Q: What does MACE-MPA-0 (machine-learned potential) give for triclinic Ag1 Al1 Ge1 S1 Se3 (P1, no. 1)?
A: The incompressibility is 31 GPa.

Task: estimate the PBEsol result for rhombohedral BiAlO3 (R3c).
Answer: incompressibility 141 GPa

Q: What does PBEsol give for rhombohedral Fe1 O3 V1 (R3, no. 146)?
A: The incompressibility is 177 GPa.

Q: What does PBEsol give for RuIrGa2 (P4/mmm)?
A: The incompressibility is 239 GPa.

Task: estimate the PBEsol result for tetragonal Ge3 Mg4 Sr1 (P4/mmm, no. 123).
Answer: incompressibility 52 GPa

Task: estimate the r2SCAN result for rhombohedral In1 N1 Zr2 (R-3m, no. 166).
Answer: incompressibility 140 GPa

Q: What does PET-MAD-S 1.6 (machine-learned potential) give for YCu2Si (P63/mmc)?
A: The incompressibility is 108 GPa.

Q: What does vdW-DF2 give for tetragonal Hf1 Pd2 Pt1 (P4/mmm, no. 123)?
A: The incompressibility is 153 GPa.

Task: estimate the LC-ωPBE result for monoclinic Ag2 Pb2 S3 (C2/m, no. 12).
Answer: incompressibility 36 GPa

Task: estimate the PBEsol result for rhombohedral C1 N1 Nb1 V1 (R-3m, no. 166).
Answer: incompressibility 315 GPa

Q: What does Stillinger-Weber (force field) give for tetragonal S2 Te1 Zn3 (I-4m2, no. 119)?
A: The incompressibility is 90 GPa.

Task: estimate the rVV10 result for trigonal Pt2 S2 Te4 Zr1 (P3m1, no. 156).
Answer: incompressibility 45 GPa

Task: estimate the PBEsol result for tetragonal Mo1 Si1 Ti2 (P42/mmc, no. 131).
Answer: incompressibility 180 GPa

Task: estimate the HISS result for tetragonal Ga1 Mg1 Ni2 (P4/mmm, no. 123) (remark: doubtful: it relaxed to a cell whose proportions differ from the given one's by over 8%).
Answer: incompressibility 138 GPa

Q: What does MACE-MPA-0 (machine-learned potential) give for tetragonal Al3 Mn2 Ni1 (P4/mmm, no. 123)?
A: The incompressibility is 138 GPa.

Task: estimate the PBEsol result for antiperovskite Cr3GaN (Pm-3m).
Answer: incompressibility 262 GPa

Q: What does SevenNet-l3i5+D3(BJ) (machine-learned potential) give for Lu3BiO4Br4 (I4mm)?
A: The incompressibility is 39 GPa.

Q: What does PET-OMAD-S (machine-learned potential) give for orthorhombic ordered Cs0.25K0.75Cl (Cmmm, no. 65)?
A: The incompressibility is 16 GPa.

Q: What does MACE-MPA-0+D3(BJ) (machine-learned potential) give for tetragonal Ag1 Ga2 Li1 Se4 (I-4, no. 82)?
A: The incompressibility is 45 GPa.

Q: What does GFN1-xTB (tight binding) give for trigonal C3 Ge4 Pb1 (P3m1, no. 156)?
A: The incompressibility is 102 GPa.

Q: What does PBEsol give for monoclinic Mo5 Ta3 (C2, no. 5)?
A: The incompressibility is 255 GPa.

Q: What does PBEsol give for Y2In2GaN5 (R-3m)?
A: The incompressibility is 178 GPa.

Q: What does PBEsol give for cubic Re1 V3 (Fm-3m, no. 225)?
A: The incompressibility is 256 GPa.

Task: estimate the PET-MAD-S 1.6 (machine-learned potential) result for Ti2NbGeSi5 (C2).
Answer: incompressibility 140 GPa

Q: What does LDA give for RbKPb2S3 (Cm)?
A: The incompressibility is 15 GPa.

Task: estimate the PET-MAD-S 1.6 (machine-learned potential) result for monoclinic Cd1 Li2 S1 Se1 Sn1 Te2 (Cm, no. 8).
Answer: incompressibility 31 GPa

Task: estimate the PBEsol result for tetragonal Cd1 Na1 Rb1 Te2 (I-4m2, no. 119).
Answer: incompressibility 18 GPa

Q: What does PBEsol give for rhombohedral Ba2 Ge1 Mg3 (R-3m, no. 166)?
A: The incompressibility is 30 GPa.

Task: estimate the PET-MAD-S 1.6 (machine-learned potential) result for cubic Cl6 Fr1 Rb1 Ti1 (F-43m, no. 216).
Answer: incompressibility 17 GPa

Task: estimate the r2SCAN result for cubic In1 Mg1 Y2 (Fm-3m, no. 225).
Answer: incompressibility 56 GPa

Q: What does optB88-vdW give for trigonal Al1 As1 Se1 Si1 (P3m1, no. 156)?
A: The incompressibility is 33 GPa.

Q: What does HSE06 give for tetragonal Al1 Cd2 Na1 S4 (I-42m, no. 121)?
A: The incompressibility is 51 GPa.